CuMg3CaSe5 in Imm2, no. 44 was studied in r2SCAN meta-GGA, where its DOS near E_F (about ±0.4 eV) equals 0.361 states/eV per atom.
Within r2SCAN meta-GGA, AlZr3C2 MAX phase is found to have a DOS near E_F (about ±0.4 eV) of 0.265 states/eV per atom.
Substitutional C on the B site (CB) in In2Hf4BN in P-3m1, no. 164 (1/4 substitution) was studied in DFT (PBEsol), where its DOS near E_F (about ±0.4 eV) equals 0.362 states/eV per atom.
A neutral H interstitial in Y3Rh2 in R-3 (30-atom cell) was studied in DFT (PBEsol), where its DOS near E_F (about ±0.4 eV) equals 0.648 states/eV per atom.
In3VMg2S8 in R-3m, no. 166 was studied in GAM, where its DOS near E_F (about ±0.4 eV) equals 0.280 states/eV per atom, its spin polarization ratio near the Fermi energy equals 99.41 % and its largest local magnetic moment (spin contribution) equals 2.048 μ_B.
Within DFT (PBEsol), SnPd2Sr5 in Fmmm, no. 69 is found to have a DOS near E_F (about ±0.4 eV) of 0.564 states/eV per atom.
Within DFT (PBEsol), substitutional Pb on the Al site (PbAl) in beta1-AlCu3 (1/8 substitution) is found to have a DOS near E_F (about ±0.4 eV) of 0.277 states/eV per atom.
Substitutional Li on the Ge site (LiGe) in orthorhombic Cu2GeSe3 (1/5 substitution) was studied in r²SCAN+SOC, where its DOS near E_F (about ±0.4 eV) equals 0.372 states/eV per atom.
Within HISS, Sn substituting for Ir in L10 VIr in P4/mmm (1 in 16) is found to have a DOS near E_F (about ±0.4 eV) of 0.444 states/eV per atom.
A neutral Si vacancy (next to 4 Mo, 6 Si, 1 Ta and 1 Ti) in TiMo2TaSi4 in Pmm2 (32-atom cell) was studied in r2SCAN meta-GGA, where its DOS near E_F (about ±0.4 eV) equals 0.510 states/eV per atom.
Within HSE06 hybrid DFT, substitutional Si on the Ge site (SiGe) in Al3PdCa3Ge2 in P31m, no. 157 (1/6 substitution) is found to have a DOS near E_F (about ±0.4 eV) of 0.313 states/eV per atom.
Substitutional Se on the B site (SeB) in Nb3B2 in P4/mbm, no. 127 (1/12 substitution) was studied in DFT (PBEsol), where its DOS near E_F (about ±0.4 eV) equals 0.314 states/eV per atom.
Within r2SCAN meta-GGA, Co3PdNi in Cmcm is found to have a DOS near E_F (about ±0.4 eV) of 0.803 states/eV per atom, a spin polarization ratio near the Fermi energy of -65.31 % and a largest local magnetic moment (spin contribution) of 1.956 μ_B.
Within r2SCAN meta-GGA, Pt substituting for Co (site 2 of 2) in FeCo2NiSe6 in R3 (1 in 6) is found to have a DOS near E_F (about ±0.4 eV) of 0.561 states/eV per atom.
S substituting for N (site 3 of 4) in Hf5Zr2C3N4 in Cm (1 in 12) was studied in HSE06 hybrid DFT, where its DOS near E_F (about ±0.4 eV) equals 0.208 states/eV per atom.
Substitutional Au on the Pt site (AuPt) (10-fold site) in orthorhombic Pt3Si (Au doping level: 4.17%) was studied in MS0, where its DOS near E_F (about ±0.4 eV) equals 0.335 states/eV per atom.